Calculated properties

When In2NAs in P-4m2 is calculated with SevenNet-l3i5 (machine-learned potential), the G_H is 20.55 GPa, the aggregate Young's modulus Y (VRH) is 56.45 GPa, the elastic stiffness coefficient c11 is 102.3 GPa, the elastic stiffness coefficient c12 is 53.57 GPa, the elastic stiffness coefficient c13 is 65.30 GPa and the elastic stiffness coefficient c33 is 97.81 GPa.